First-principles data

* the reaction 1/2 [Cu(Me-amd)]2(g) + 1/4 O3(g) → Cu(s) + 3/4 HMe-amd(g) + 1/4 CH3NC(CH3)NCO(g) + 1/4 O2(g), HMe-amd: N,N'-dimethylacetamidine, Me-amd: N,N'-dimethylacetamidinate: optB88-vdW//rev-vdW-DF2 (remark: this method missed its lab check, putting depositions too far uphill) electronic energy change of the reaction, ΔE -1.08 eV, ΔG at 200 °C with each gas at 1 bar -1.56 eV, ΔG at 300 °C with each gas at 1 bar -1.66 eV, ΔG at 400 °C with each gas at 1 bar -1.75 eV
* 5 Mo(CO)6(g) + 3/2 Si2H6(g) → Mo5Si3(s) + 30 CO(g) + 9/2 H2(g): optB88-vdW//rev-vdW-DF2 (remark: this method missed its lab check, putting depositions too far uphill) electronic energy change of the reaction, ΔE 22.12 eV, ΔG at 200 °C with each gas at 1 bar 1.86 eV, ΔG at 300 °C with each gas at 1 bar -1.98 eV, ΔG at 400 °C with each gas at 1 bar -5.77 eV
* reaction 2 Ni(iPr-amd)2(g) + 7 Al(CH3)3(g) → Ni2Al3(s) + 4 Al(iPr-amd)(CH3)2(g) + 13 CH3(g), iPr-amd: N,N'-diisopropylacetamidinate: r2SCAN+rVV10//rev-vdW-DF2 (remark: this method missed its lab check, putting depositions too far uphill) electronic energy change of the reaction, ΔE 9.00 eV, ΔG at 200 °C with each gas at 1 bar 3.15 eV, ΔG at 300 °C with each gas at 1 bar 2.14 eV, ΔG at 400 °C with each gas at 1 bar 1.15 eV
* reaction MoBr4(g) + 6 Si2Cl6(g) → MoSi2(s) + 4 SiBrCl3(g) + 6 SiCl4(g): r2SCAN+rVV10//rev-vdW-DF2 (remark: this method missed its lab check, putting depositions too far uphill) electronic energy change of the reaction, ΔE -4.11 eV, ΔG at 200 °C with each gas at 1 bar -5.70 eV, ΔG at 300 °C with each gas at 1 bar -5.99 eV, ΔG at 400 °C with each gas at 1 bar -6.26 eV
* the reaction Ni(Me-amd)2(g) + 4 H2O2(g) → Ni(s) + 4 CO2(g) + 4 HCN(g) + 11 H2(g), Me-amd: N,N'-dimethylacetamidinate: r2SCAN+rVV10//rev-vdW-DF2 (remark: this method missed its lab check, putting depositions too far uphill) electronic energy change of the reaction, ΔE -2.57 eV, ΔG at 200 °C with each gas at 1 bar -13.56 eV, ΔG at 300 °C with each gas at 1 bar -15.33 eV, ΔG at 400 °C with each gas at 1 bar -17.12 eV
* reaction Zr(N(CH3)2)3Cp(g) + 5/2 [AlCl3]2(g) + 15/2 H2(g) → ZrAl3(s) + 2 AlHCl2(g) + 3 CH3NCH2(g) + 5/2 C2H4(g) + 11 HCl(g): r2SCAN+rVV10//rev-vdW-DF2 (remark: this method missed its lab check, putting depositions too far uphill) electronic energy change of the reaction, ΔE 20.30 eV, ΔG at 200 °C with each gas at 1 bar 14.06 eV, ΔG at 300 °C with each gas at 1 bar 12.82 eV, ΔG at 400 °C with each gas at 1 bar 11.60 eV
* the reaction 2 Cu(s) + Cu(P(CH3)3)Cp(g) → Cu3P(s) + 9/2 C(s) + 7/2 CH4(g): rev-vdW-DF2 (remark: this method missed its lab check, putting depositions too far uphill) electronic energy change of the reaction, ΔE -3.54 eV, ΔG at 200 °C with each gas at 1 bar -5.03 eV, ΔG at 300 °C with each gas at 1 bar -5.30 eV, ΔG at 400 °C with each gas at 1 bar -5.57 eV
* the reaction 1/2 [RuCl2(CO)3]2(g) + H2O(g) → Ru(s) + CO2(g) + 2 CO(g) + 2 HCl(g): optB88-vdW//rev-vdW-DF2 (remark: this method missed its lab check, putting depositions too far uphill) electronic energy change of the reaction, ΔE 2.51 eV, ΔG at 200 °C with each gas at 1 bar -0.10 eV, ΔG at 300 °C with each gas at 1 bar -0.58 eV, ΔG at 400 °C with each gas at 1 bar -1.05 eV
* the reaction 7/6 [Al(N(CH3)2)3]2(g) + TiI4(g) → TiAl(s) + 4/3 AlI3(g) + 7/2 HN(CH3)2(g) + 7/2 CH3NCH2(g): RPBE//rev-vdW-DF2 (remark: this method missed its lab check, putting depositions too far uphill) electronic energy change of the reaction, ΔE 5.21 eV, ΔG at 200 °C with each gas at 1 bar -0.25 eV, ΔG at 300 °C with each gas at 1 bar -1.30 eV, ΔG at 400 °C with each gas at 1 bar -2.34 eV
* the reaction TaI5(g) + (CH3)2NNH2(g) → TaN(s) + HCN(g) + 2 H2(g) + 5/2 I2(g) + CH3(g): RPBE//rev-vdW-DF2 (remark: this method missed its lab check, putting depositions too far uphill) electronic energy change of the reaction, ΔE 3.83 eV, ΔG at 200 °C with each gas at 1 bar 0.28 eV, ΔG at 300 °C with each gas at 1 bar -0.31 eV, ΔG at 400 °C with each gas at 1 bar -0.90 eV
* deposition of solid W from WBr5 vapor and 5/3 equiv of gaseous (CH3)2NNH2 with 5/3 CH3NCH2, 5/6 N2 and 5 HBr as gas-phase byproducts: r2SCAN+rVV10//rev-vdW-DF2 (remark: this method missed its lab check, putting depositions too far uphill) electronic energy change of the reaction, ΔE 2.22 eV, ΔG at 200 °C with each gas at 1 bar -1.79 eV, ΔG at 300 °C with each gas at 1 bar -2.47 eV, ΔG at 400 °C with each gas at 1 bar -3.15 eV
* Ti(C6H6)2(g) + 18 H2(g) → Ti(s) + 12 CH4(g): rev-vdW-DF2 (remark: this method missed its lab check, putting depositions too far uphill) electronic energy change of the reaction, ΔE -12.61 eV, ΔG at 200 °C with each gas at 1 bar -6.59 eV, ΔG at 300 °C with each gas at 1 bar -5.91 eV, ΔG at 400 °C with each gas at 1 bar -5.17 eV